Simulation summary

r²SCAN+rVV10 run on clean CoSi2(111) surface with Si–Co–Si trilayer termination, surface Si atom (bonded to 4 Co and 2 Si, and to Ru of the adsorbate; 1.5 Å below the adsorbate-free surface's top heavy atom) beside reacted RuO4 (split into O3Ru (on Co and Si) and O (on Co and Si)), coverage 0.91 per nm² (remark: other products may be lower) finished: smallest bond length d(Si–Co) = 2.22 Å, longest Si–Co bond length = 2.39 Å, shortest Si–Si bond length = 2.57 Å, maximum bond distance r_max(Si–Si) = 2.62 Å, Si–Ru(ads) bond length = 2.36 Å